Simulation summary

- zinc blende GaN with Nd on 8.33% of the cation sites, stress-free, one quasi-random Ga44Nd4N48 cell: HSE06 on r2SCAN+rVV10 geometries (remark: not checked against measurements; 4f levels left out) valence-band-edge shift from the wurtzite phase, referenced to the anions -0.07 eV, conduction-band offset relative to the wurtzite phase, aligned at the anions -0.12 eV
- bare TiN(100), reaction RuCp2 → C10H9Ru* + H* (by C-H scission, with the H going to the surface's N; RuCp2 = bis(cyclopentadienyl)ruthenium) at a full inhibitor layer of butanal (bound by butanal → C4H7O* + ½ H2; 5.6 per nm²), 1.78 nm² cell, gas at 10 Pa: transition-state theory on optB88-vdW//r2SCAN+rVV10 (remark: not checked against measurements; a spectator ligand has slipped on or left its metal; an unconfirmed saddle; the inhibitors move aside, over an unknown barrier; with estimated vibrations) Arrhenius E_a of the reaction from the adsorbed state at 250 °C 3.42 eV, base-10 logarithm of the unimolecular rate constant from the adsorbed state in s⁻¹ at 250 °C -20.2, decadic logarithm of the reverse reaction rate constant, k in s⁻¹, at 250 °C 11.9, base-10 logarithm of the per-site forward rate in s⁻¹ at 250 °C, assuming no reverse reaction -26.0
- OH-terminated m-HfO2(-111) (terminal OH: 2.3 nm⁻², bridging OH: 2.3 nm⁻²), C atom (in C4H12NSi; bonded to 3 H and N; one of 2 alike) of the adsorbed product of the step O-H* + SiMe2(NMe2)2 → O-SiMe2(NMe2)* + HNMe2, surface concentration Γ = 0.76 nm⁻²: r2SCAN on r2SCAN+rVV10 geometries (remark: the product may have lower forms) atoms-in-molecules (AIM) charge on C in the ground state 0.28 e, Bader charge on C in the core-hole state, including the charge of the hole -0.81 e, adsorbate's uptake of Bader electrons in response to core ionisation (overstates the charge transfer) 0.13, spread of the C 1s initial-state shifts across like atoms (highest minus lowest) 0.15 eV
- amorphous InGaZnO_x (In/Ga/Zn molar ratio 2/2/1), O atom (bonded to 3 In and 1 Ga; to 2 In and 1 Ga without the defect; 2.92 Å from the defect) at interstitial H (charge -1; as a hydroxyl; nearest metals In at 2.6 Å, In at 2.6 Å, In at 2.7 Å, Ga at 2.8 Å and In at 2.8 Å): LAK on r2SCAN geometries (remark: such values missed their lab check; a learned potential made the glass; it may ionize in a larger cell; metals trap two of the electrons, and in HSE06 such forms are almost never as stable as charge +1) C_Q(¹⁷O) -2.87 MHz
- amorphous In-Ga-Zn oxide (In:Ga:Zn = 1:2:1), O atom (bonded to 2 In and 2 Zn; 3.28 Å from the defect) at an O vacancy holding one H (charge +1; as H on metal; the missing O was bonded to 1 In, 2 Ga and 1 Zn; nearest metals Zn at 1.9 Å, In at 2.0 Å, Ga at 2.4 Å, Ga at 2.9 Å and Ga at 3.2 Å): LAK on r2SCAN geometries (remark: such values missed their lab check; a learned potential made the glass; includes a lasting rearrangement of the glass) C_Q(¹⁷O) -2.41 MHz
- lead monosulfide (space group Fm-3m), (110) facet, Pb site 1.85 Å under the highest surface atom, stepped slab, 16.9 Å thick, 5.98 × 8.45 Å² cell: r²SCAN (remark: may depend on the slab's thickness) partial charge from Bader analysis 1.03 e, shortest lead-sulfur distance 2.73 Å
- LuOs2Si2 (space group I4/mmm): PBEsol + Boltzmann transport (remark: the same calculation in r2SCAN missed its lab check) a-axis phonon-limited resistivity at 373 K 23.7 uOhm cm, c-axis phonon-limited resistivity at 373 K 18.8 uOhm cm, direction-averaged phonon-limited resistivity at 373 K 21.8 uOhm cm
- Ga2O3 (amorphous), O atom (bonded to 3 Ga; 3.08 Å from the defect) at an O vacancy holding one H (charge +1; as H on metal; the missing O was bonded to 3 Ga; nearest metals Ga at 1.7 Å, Ga at 2.5 Å, Ga at 2.6 Å, Ga at 3.6 Å and Ga at 3.6 Å): HSE06 on r2SCAN geometries (remark: such values missed their lab check; a learned potential made the glass; includes a lasting rearrangement of the glass) C_Q(¹⁷O) 3.57 MHz
- gas-phase dissociative ionization e⁻ + Ru(CO)(PMe3) → Ru(PMe3)⁺ + CO + 2 e⁻: B2GP-PLYP-D3(BJ)//ωB97X-D3(BJ) (remark: not checked against measurements; a ground state's spin is unsure) thermochemical threshold at 0 K 8.41 eV
- fluorinated anatase TiO2(101), with 5.2 terminal F and 5.2 bridging F per nm², etch step *TiF2 + HCl(g) → *TiF2-Cl + H (on 1 F) (HCl splitting its H-Cl bond), in-plane cell area of 1.16 nm²: RPBE//r2SCAN+rVV10 (remark: not checked against measurements; other bonds change too; the product isn't quite the equation's) ΔE (separated reactants → product) 0.42 eV
- H-passivated Si(110) slab, one H per top Si atom, with 2.4 HCl per square nanometre adsorbed on it, cell area 1.25 nm²: r2SCAN+rVV10 (remark: a rebuilt layer, which a real surface needn't reach; from a provisional projection) mean H-Si ICOHP for added H bonded to 1 Si -6.08 eV, avg. H-Si bond order from ICOBI, added H on 1 Si 0.94
- aqueous equilibrium [Fe(H2O)6]³⁺ + C2H4O7P2⁴⁻ ⇌ [Fe(C2H5O7P2)(OH)(H2O)3]⁻ + 2 H2O, ligand, in any protonation state: 1-hydroxyethane-1,1-diphosphonate: ωB97M-V/C-PCM//B3LYP-D4 with no outer waters (remark: the same calculation in ωB97M-V/SMD missed its lab check) log K for binding at 25 °C 83.4
- Pd2As (space group Cmc2_1), r²SCAN meta-GGA geometry, axes labelled b, c, a from longest to shortest: r2SCAN + SOC ⟨v_F⟩ 4.41 ×10⁵ m/s
- Si0.5Ge0.5(100) 2×1 with a single Cl bonded to each dimer atom, etch step (*Si)2(*SiCl)GeCl + HCl(g) → (*Si)2GeCl2 + *SiHCl (HCl breaking the Ge-Si dimer bond), reactant-state bonds at one Ge centre: r(Ge–Cl) = 2.16 Å, r(Ge–Si) = 2.40/2.41/2.46 Å, cell area = 1.22 nm²: HSE06-D3(BJ)//r2SCAN+rVV10 (remark: not checked against measurements; one random arrangement of the alloy) adsorption energy E_ads prior to reaction, with negative values for exothermic adsorption -0.18 eV, ΔE_rxn (separated reactants → product) 0.17 eV
- [11-2] symmetric tilt Σ25(534) grain boundary in fcc-Cu: GGA-PBEsol (remark: the same calculation in r2SCAN missed its lab check) grain boundary energy 0.924 J m⁻²
- a single Mo adatom on Ru(0001) with Sn in a quarter of its top layer: GGA-PBEsol (remark: not checked against measurements; the added element's arrangement is assumed) surface migration energy by the hopping mechanism, easiest direction 1.681 eV, E_a for exchange with a surface atom 1.966 eV
- amorphous In-Ga-Zn oxide (In:Ga:Zn = 3:1:1), In atom (bonded to 6 O; 3.55 Å from the defect) at interstitial H (charge -1; as H on metal; nearest metals In at 1.7 Å, In at 2.1 Å, In at 3.1 Å, In at 3.5 Å and Ga at 4.0 Å): HSE06 on r2SCAN geometries (remark: such values missed their lab check, which had only other elements; a learned potential made the glass; usually not the lowest form at this charge; includes a lasting rearrangement of the glass; the sign means little, as η is near 1) indium-115 quadrupolar coupling C_Q -183 MHz
- In in place of one Al atom in the top plane of the Al/Rh-terminated RhAl(110) surface: rev-vdW-DF2 (remark: this method missed its lab check on pure metals) E_form(In_Al) with respect to InH3(g) − 3/2 H2(g) and solid Al -1.75 eV, segregation energy relative to the equivalent site 4.3 Å below the surface (negative if this site is favored) -1.63 eV
- β-Ga2O3 (C2/m) with I on 2.78% of the O sites (1.6×10²¹ cm⁻³), periodic array of neutral dopants, site beside 3 Ga (1 of them tetrahedral), at the undoped r2SCAN lattice, no spin-orbit coupling: TASK on r2SCAN geometries (remark: not checked against measurements; forms that distort the whole host were lower) scattering potential of the dopant for conduction electrons (product of cell volume and r.m.s. matrix element, wave vector change 0.67 Å⁻¹, 1.21 eV from the band edge) 94 eV Å³
- α-quartz SiO2(0001) with a geminal silanol density of 9.7 nm⁻², surface O atom (bonded to H and Si, and to Hf of the adsorbate; donating an H bond to O; 0.1 Å above the adsorbate-free surface's top heavy atom) beside the adsorbed product of the step O-H* + HfCl4 → O-HfCl3* + HCl, surface concentration Γ = 0.70 nm⁻²: r2SCAN ΔSCF on r2SCAN+rVV10 geometries (remark: its lab check passed, but had no case like this; the product may have lower forms) E_B(O 1s) (adsorbate-free surface E_vac = 0, calibrated to one experimental line) 539.08 eV, XPS chemical shift of O 1s from the substrate component 1.07 eV, initial-state contribution to the O 1s core-level shift relative to the substrate peak 0.97 eV, final-state component of the O 1s CLS (referenced to the substrate line) 0.10 eV
- the reaction Ni(CH2CHCH2)(Cp)* → Ni(CH2CHCH2)* + (Cp)* on Ni/Si-terminated NiSi(010) (axes b < a < c): RPBE//rev-vdW-DF2 (remark: the path may rise further; only an estimate, as no saddle converged) reaction barrier measured from the adsorbed reactant 0.15 eV, transition-state energy relative to the gas-phase reactant -0.51 eV
- insertion SiH2Cl2(g) + SiH2(g) → SiH2ClSiH2Cl(g): CCSD(T)//ωB97X-D3(BJ) enthalpy of reaction at 298 K -212.6 kJ/mol
- hydroxylated monoclinic ZrO2(-111), with 4.5 bridging OH per nm², carrying the product of O-H* + MoO2Cl2 → O-MoO2Cl* + HCl, reaction MoO2Cl* + H2 → MoHOCl(OH)*, 1.33 nm² cell: ωB97M-V//r2SCAN+rVV10 (remark: not checked against measurements; the precursor's own reaction is doubtful) E_TS − E_IS, with the adsorbed state as initial state (IS) 1.88 eV, TS energy relative to separated reactants 1.67 eV, ΔE, separated reactants → adsorbed products 0.21 eV
- the reaction SiF3N(CH3)2* → SiF2N(CH3)2* + F* on Co/Si-terminated CoSi(100): rev-vdW-DF2 Si-F bond length in the transition state (breaking bond) 1.72 Å, imaginary frequency of the transition state (magnitude, rigid slab) 34 cm-1, total net Bader charge of the adsorbed species in the TS geometry -0.32 e, ZPE(TS) − ZPE(reactant state) -0.03 eV
- a-Si2N2O slab carrying 1.7 NH2, 3.4 OH and 3.4 NH per nm² of surface, etch step (*NH)2(*O)Si(OH) + HF(g) → (*NH)2SiF(OH) + *OH (HF breaking the Si-O back bond, with a neighbouring group of the surface as the proton's relay), at the Si atom initially bonded to two O (1.62, 1.66 Å) and two N (1.70, 1.73 Å), 1.66 Å bond cleaved, 1.18 nm² surface cell: r2SCAN+rVV10 (remark: one patch of a glass that a learned potential made; one site of one small amorphous model; the saddle covers only a later part of the step; the surface is metastable, as it has a lower form) Si-F distance at the transition state (a bond that the reaction forms) 1.74 Å, N-H distance at the transition state (a bond that the reaction forms) 1.02 Å, O-H distance at the transition state (a bond that the reaction forms) 1.30 Å, scissile F–H bond length in the transition structure 2.35 Å, scissile N–H bond length in the transition structure 1.49 Å, scissile Si–O bond length in the transition structure 1.87 Å
- polar orthorhombic (Pca21) ZrO2 with N on 3.12% of the anion sites and H on 3.12% of the anion sites, fully relaxed Zr32O60N2H2 supercell: r2SCAN+rVV10 effective coordination number (ECN) of Zr 6.8, mean interatomic distance from Zr to its bonded neighbors 2.147 Å, effective coordination number (ECN) of O 3.4, mean interatomic distance from O to its bonded neighbors 2.145 Å, effective coordination number (ECN) of N 4.0, mean interatomic distance from N to its bonded neighbors 2.136 Å
- HCl-mediated Y–O bond scission in the Y2O3 model cluster YCl2(H2O)-OY(OH)2(H2O) in water, route starting with metal binding of the new group, in 1 M pre-associated etchant with 3 extra explicit solvent waters: r2SCAN-D4/SMD//B3LYP-D4 (remark: this method missed its lab check; includes the metal's uptake of water; the metal may hold too few waters; forms with a further bridge, which can be much lower, were left out) ΔG of the reactant complex vs. separated reactants (25 °C) -137.4 kJ/mol, free energy of the Y–Cl bond-forming transition state TS1 relative to the isolated reactants at 25 °C -115.9 kJ/mol, ΔG(INT1) at 25 °C relative to separated reactants (scissile bond intact, incoming non-water ligand coordinated to the metal) -141.3 kJ/mol, ΔG(TS2, 2 H transfers) vs. separated reactants at 25 °C -93.6 kJ/mol, Gibbs free energy of the second intermediate (bond intact, new non-water ligand on the metal) relative to the separated reactants at 25 °C -87.1 kJ/mol, G_rel of the 3rd TS (Y-O bond-breaking step, T = 25 °C, zero at isolated reactants) -78.8 kJ/mol
- clean Mo(110), reaction SiH2(NEt2)2 → SiH(NEt2)2* + H* (SiH2(NEt2)2 = bis(diethylamino)silane) at a full inhibitor layer of (dimethylamino)trimethylsilane (bound by SiMe3(NMe2) → SiC5H14N* + ½ H2; 2.0 per nm²), less one molecule per cell,, cell footprint 1.54 nm², gas pressure set to 10 Pa: transition-state theory on optB88-vdW//r2SCAN+rVV10 (remark: not checked against measurements; with estimated vibrations) Arrhenius E_a of the reaction from the adsorbed state at 250 °C 0.14 eV, base-10 logarithm of the unimolecular rate constant from the adsorbed state in s⁻¹ at 250 °C 11.7, decadic logarithm of the reverse reaction rate constant, k in s⁻¹, at 250 °C 9.4, log10 γ (γ = reaction probability per collision) at 250 °C 0.0
- dissociation of gaseous TaF(NH2) into TaF and NH2: B2GP-PLYP-D3(BJ)//ωB97X-D3(BJ) (remark: not checked against measurements; a ground state's spin is unsure; spin-contaminated) energy required to break the bond at T = 0 K 4.56 eV
- gas-phase dissociation Ti(CH2SiMe3)Cl3 → Ti(CH2SiMe3)Cl2 + Cl: ωB97M-V//ωB97X-D3(BJ) (remark: not checked against measurements) energy required to break the bond at T = 0 K 4.05 eV
- V(O)H + H⁻ channel of DEA to gaseous V(O)H2: CCSD(T)//ωB97X-D3(BJ) (remark: not checked against measurements; some of this molecule's thresholds have a large triples correction) thermochemical threshold at 0 K 1.84 eV
- solid C3H9Cl3N2Si (SMILES CN(C)N(C)[Si](Cl)(Cl)Cl), molecular crystal, space group P21/c, 4 formula units per primitive cell: PBE0-D4//rev-vdW-DF2 (remark: the same calculation in rev-vdW-DF2 missed its lab check on differences between like compounds; melting and decomposition are ignored) log10(p_vap/Pa) at -25 °C 0.8, log10(p_vap/Pa) at 25 °C 3.2, log10(p_vap/Pa) at 75 °C 4.9, temperature giving 1 Torr saturation vapor pressure over the solid 274 K